- Ni3S4 (trinickel tetrasulfide) in I41/amd: optB88-vdW density of states within about 0.4 eV of the Fermi level 0.627 states/eV per atom
- Sn2PbSiGe4 in Pm: PET-MAD-S 1.6 (machine-learned potential) bulk modulus 53 GPa
- Ga4Al4P3As5 in Pm, Cd replacing Ga (CdGa) (site 4 of 4), 1 in 8: PBE (remark: doubtful: it includes the strain energy of another functional's geometry) substitution energy 1.26 eV
- Sn3GeS2Se6, 2D form: PBEsol (remark: doubtful) electron affinity 5.43 eV
- In5P4As in Imm2, (100) surface, 4.2 Å film: HSE06@PBE ionization energy 5.75 eV
- InGa3Al2N6 in Cm, neutral Al vacancy (site 1 of 2), 36-atom cell: PBEsol net spin moment of the cell 2.987 μB, largest spin moment on one atom 0.422 μB
- MgMn6AlGa2As3 in P-6m2: LDA net moment 0.85 μB/atom
- AlSi2 in R-3m: PBEsol highest zone-centre vibration of the computed cell 401.4 cm⁻¹
- Li2Mo6P3Cl3 in Pm: LDA computed gap between filled and empty levels 0.091 eV
- 2H-niobium disulphide in P63/mmc, 2D form, 1 layer: rev-vdW-DF2 work function 6.27 eV
- B2 SiRu(1 1 0) slab, 6.2 Å film: revPBE work function 4.77 eV
- rock salt strontia(1 1 0) slab, 3.6 Å film: rigid-ion Morse (force field) surface energy 1.04 J/m2
- PbCdSeTe(11-20) slab in R3m, 8.5 Å film: LDA ionization energy 4.92 eV
- FeB-type lanthanum monosilicide(0 1 0) slab in Pnma, 4.0 Å film: PBE electron affinity 2.34 eV
- L12 PtNi3(1 1 1) slab in Pm-3m, 6.3 Å film: LDA computed band gap 0.00 eV
- MgZnSnO4 in Imma: SevenNet-l3i5 (machine-learned potential) energy of formation -1.83 eV/atom